First-principles data

Within r²SCAN+rVV10, K2C4O2S2·2H2O [P21/c] is found to have a nearest neighbours (H–O) of 0.97 Å, a nearest neighbours (C–O) of 1.24 Å, a nearest neighbours (C–C) of 1.46 Å, a nearest neighbours (C–S) of 1.67 Å and a nearest neighbours (K–O) of 2.66 Å.
tetragonal LaAu2GaAl [I-4m2, no. 119] was studied in r2SCAN, where its nearest neighbours (Au–Al) equals 2.59 Å, its nearest neighbours (Au–Ga) equals 2.59 Å and its nearest neighbours (La–Au) equals 3.37 Å.
trigonal Tl3AgPu2O9 [P-3m1, no. 164] was studied in r²SCAN+U, where its nearest neighbours (Pu–O) equals 1.94 Å, its nearest neighbours (Ag–O) equals 2.39 Å and its nearest neighbours (Tl–O) equals 2.98 Å.
rhombohedral Cu3ZnF7 [R3m, no. 160] was studied in r²SCAN+U, where its nearest neighbours (Zn–F) equals 1.86 Å and its nearest neighbours (Cu–F) equals 1.91 Å.
monoclinic Eu2Zn2P3 [C2/m, no. 12] was studied in r2SCAN, where its nearest neighbours (P–P) equals 2.29 Å, its nearest neighbours (Zn–P) equals 2.41 Å and its nearest neighbours (Eu–P) equals 2.93 Å.
Within r²SCAN+rVV10, rhombohedral Sr3Pb3SnS8 [R-3m, no. 166] is found to have a nearest neighbours (Sn–S) of 2.61 Å, a nearest neighbours (Sr–S) of 2.95 Å and a nearest neighbours (Pb–S) of 2.98 Å.
monoclinic Nb2PtGa [P2_1/m, no. 11] was studied in r2SCAN, where its nearest neighbours (Pt–Ga) equals 2.70 Å, its nearest neighbours (Nb–Ga) equals 2.73 Å and its nearest neighbours (Nb–Nb) equals 2.75 Å.
Within r2SCAN, PtIn3Ga [C2/m] is found to have a nearest neighbours (Pt–Ga) of 2.50 Å and a nearest neighbours (Pt–In) of 2.75 Å.